1. tetragonal UCoGa5 (#123): DFT (r2SCAN) ε′(633 nm) 5.2, ε″(633 nm) 27
2. tetragonal LaScMgZn (#99): DFT (r2SCAN) ε′(633 nm) -8.8, ε″(633 nm) 21
3. cubic Ba4ScNb3O12 (#229): DFT (r2SCAN) ε′(633 nm) 1.9, ε″(633 nm) 0.35
4. monoclinic Mg2NiGe2 (#12): DFT (r2SCAN) ε′(633 nm) 5.4, ε″(633 nm) 19